First-principles data

## Sc3RuC4/4H-SiC(000-1) contact
DFT (r2SCAN) results
specific interfacial energy: 1.65 J m⁻²

## CoSi2/Si(100) contact
DFT (r2SCAN) results
specific interfacial energy: 1.25 J m⁻²

## Ni2Ga3/4H-SiC(0001) contact
DFT (r2SCAN) results
specific interfacial energy: 2.09 J m⁻²

## Au2Pb/Si(100) contact
DFT (r2SCAN) results
specific interfacial energy: 0.44 J m⁻²

## YPt2 on AlGaSb2(001)
DFT (r2SCAN) results
specific interfacial energy: 0.23 J m⁻²

## ScCu2Ga/β-Ga2O3(001) contact
DFT (r2SCAN) results
specific interfacial energy: -1.10 J m⁻²

## TaPd3/ZnO(10-10) contact
DFT (r2SCAN) results
specific interfacial energy: 0.74 J m⁻²

## TaB/6H-SiC(0001) contact
DFT (r2SCAN) results
specific interfacial energy: 2.50 J m⁻²

## TiSi2/Ge(110) contact
DFT (r2SCAN) results
specific interfacial energy: 1.07 J m⁻²

## NbCrN on Si(111)
DFT (r2SCAN) results
specific interfacial energy: 0.47 J m⁻²

## MgCu2/AlGaN2(0001) contact
DFT (r2SCAN) results
specific interfacial energy: 1.24 J m⁻²

## VIr/β-Ga2O3(-201) contact
DFT (r2SCAN) results
specific interfacial energy: 1.80 J m⁻²

## YPd3 on c-BN(001)
DFT (r2SCAN) results
specific interfacial energy: 3.60 J m⁻²

## YRh2/GaN(000-1) contact
DFT (r2SCAN) results
specific interfacial energy: 0.82 J m⁻²

## TiSi2/Si(100) contact, with Bi segregated at the interface
DFT (r2SCAN) results
specific interfacial energy: 1.69 J m⁻²

## TaSi2 on CdS(000-1)
DFT (r2SCAN) results
specific interfacial energy: 1.59 J m⁻²

## Ni3Si/Si(111) contact, with P segregated at the interface
DFT (r2SCAN) results
specific interfacial energy: 0.47 J m⁻²

## Pd/AlGaN2(000-1) contact
DFT (r2SCAN) results
specific interfacial energy: 0.31 J m⁻²

## ZrSi/AlGaAs2(001) contact
DFT (r2SCAN) results
specific interfacial energy: 0.61 J m⁻²

## ScGe/Si(110) contact
DFT (r2SCAN) results
specific interfacial energy: 0.40 J m⁻²

## AuCu3/6H-SiC(0001) contact
DFT (r2SCAN) results
specific interfacial energy: 1.65 J m⁻²

## RuO2/β-Ga2O3(001) contact
DFT (r2SCAN) results
specific interfacial energy: 1.87 J m⁻²

## RhGe/6H-SiC(000-1) contact
DFT (r2SCAN) results
specific interfacial energy: 1.53 J m⁻²

## ZrGe on InAlAs2(001)
DFT (r2SCAN) results
specific interfacial energy: 0.47 J m⁻²